Computed values

crystal  method  result
Pm-3m PrHg(100) on P4/nmm NaMgAs(001)  r2SCAN+rVV10  shortest nearest-neighbor distance across the interface 3.03 Å; interfacial dipole 1.63 eV
CrB-type NiB(010)/orthorhombic GeAsSe(001) interface  r2SCAN+rVV10  shortest nearest-neighbor distance across the interface 2.41 Å; interfacial dipole 0.605 eV
pyrite-type PdAs2(100)/tetragonal K2UO4(001) interface  r2SCAN+rVV10  shortest nearest-neighbor distance across the interface 2.90 Å; interfacial dipole 1.46 eV
orthorhombic HfSi(001)/orthorhombic P2O5(100) interface  r2SCAN+rVV10  shortest nearest-neighbor distance across the interface 2.21 Å; interfacial dipole -0.121 eV
fcc Au(100)/orthorhombic Ba5Sb4(100) interface  r2SCAN+rVV10  shortest nearest-neighbor distance across the interface 2.80 Å; interfacial dipole 1.17 eV
bcc Ta(110)/TiO2(100) [P42/mnm] interface  r2SCAN+rVV10  shortest nearest-neighbor distance across the interface 1.95 Å; interfacial dipole -0.531 eV
Fm-3m Au(111) on R-3 Ba2BiSbO6(10-11)  r2SCAN+rVV10  shortest nearest-neighbor distance across the interface 2.21 Å; interfacial dipole 1.70 eV
tetragonal W5Si3(101)/trigonal CaMg2Sb2(0001) interface  r2SCAN+rVV10  shortest nearest-neighbor distance across the interface 2.79 Å; interfacial dipole 1.24 eV
cubic TbHg(110)/monoclinic YNbO4(010) interface  r2SCAN+rVV10  shortest nearest-neighbor distance across the interface 2.16 Å; interfacial dipole -0.0181 eV
Pm-3m NiAl(110) on I41md TaAs(001), fit 2  r2SCAN+rVV10  shortest nearest-neighbor distance across the interface 2.56 Å; contact potential difference (CPD) 0.495 eV
hexagonal Pd2Si(10-10)/hexagonal GdInO3(11-20) interface, coincidence cell 2  r2SCAN+rVV10  shortest nearest-neighbor distance across the interface 1.65 Å; interfacial dipole 1.29 eV
cubic TiN(100)/orthorhombic FeSe2(101) interface  r2SCAN+rVV10  shortest nearest-neighbor distance across the interface 2.67 Å; interfacial dipole -1.79 eV
bcc Li(110)/orthorhombic BaSiN2(010) interface  r2SCAN+rVV10  shortest nearest-neighbor distance across the interface 2.02 Å; interfacial dipole 3.28 eV
P-6m2 NbN(10-12) on I4/mmm Ba3In2O6(001), fit 2  r2SCAN+rVV10  shortest nearest-neighbor distance across the interface 1.96 Å; interfacial dipole 1.73 eV
R32 Ni3S2(01-12) on Pa-3 SrN2O6(110), fit 2  r2SCAN+rVV10  shortest nearest-neighbor distance across the interface 1.88 Å; interfacial dipole 0.549 eV
hexagonal Mg(10-11)/α-Ge3N4(10-10) interface  r2SCAN+rVV10  shortest nearest-neighbor distance across the interface 1.97 Å; interfacial dipole -0.109 eV
hexagonal Ti2InN(0001)/orthorhombic SrCaSn(100) interface  r2SCAN+rVV10  shortest nearest-neighbor distance across the interface 2.80 Å; interfacial dipole 2.66 eV
cubic Ti2C(111)/orthorhombic Ag2SeO4(001) interface  r2SCAN+rVV10  shortest nearest-neighbor distance across the interface 1.90 Å; interfacial dipole -0.740 eV
hexagonal Sm(0001)/orthorhombic YF3(010) interface  r2SCAN+rVV10  shortest nearest-neighbor distance across the interface 2.32 Å; interfacial dipole 0.491 eV
R32 Ni3Se2(10-11) on Pna21 CdP2(100)  r2SCAN+rVV10  shortest nearest-neighbor distance across the interface 2.21 Å; interfacial dipole 0.426 eV
R-3m Sb(0001) on R-3m Bi2Te2Se(0001)  r2SCAN+rVV10  shortest nearest-neighbor distance across the interface 3.63 Å; interfacial dipole -0.145 eV
Fm-3m Al(110) on P63/m Si3N4(10-10), fit 2  r2SCAN+rVV10  shortest nearest-neighbor distance across the interface 2.03 Å; interfacial dipole -0.282 eV
cubic TiC(100)/hexagonal CdS(10-10) interface  r2SCAN+rVV10  shortest nearest-neighbor distance across the interface 2.42 Å; interfacial dipole -0.922 eV
R32 Ni3S2(01-12) on P3121 BaZnO2(10-12), fit 2  r2SCAN+rVV10  shortest nearest-neighbor distance across the interface 1.85 Å; interfacial dipole 2.38 eV
TaN(10-11) [P-6m2]/tetragonal BaSe3(101) interface  r2SCAN+rVV10  shortest nearest-neighbor distance across the interface 2.49 Å; interfacial dipole 0.941 eV
Fm-3m Au(110) on I-42d AgAlSe2(101)  r2SCAN+rVV10  shortest nearest-neighbor distance across the interface 2.52 Å; interfacial dipole 0.00814 eV
I41/amd Sn(101) on Fm-3m Rb2Te(111)  r2SCAN+rVV10  shortest nearest-neighbor distance across the interface 3.05 Å; interfacial dipole 2.06 eV
cubic TiRu(100)/monoclinic Ag2SiS3(001) interface  r2SCAN+rVV10  shortest nearest-neighbor distance across the interface 2.47 Å; interfacial dipole 0.810 eV
Cmcm Nb2B3(010) on C2/m In2Si2O7(010)  r2SCAN+rVV10  shortest nearest-neighbor distance across the interface 2.06 Å; interfacial dipole 0.623 eV
rock-salt NdSb(100)/wolframite InNbO4(010) interface  r2SCAN+rVV10  shortest nearest-neighbor distance across the interface 2.44 Å; interfacial dipole -0.0772 eV
orthorhombic SrRuO3(010)/monoclinic InGa3N4(010) [wurtzite (11-20)] interface  r2SCAN+rVV10  shortest nearest-neighbor distance across the interface 1.97 Å; interfacial dipole -0.0288 eV
hexagonal Tb(0001)/rhombohedral InSe(0001) interface, coincidence cell 2  r2SCAN+rVV10  shortest nearest-neighbor distance across the interface 2.70 Å; interfacial dipole -1.93 eV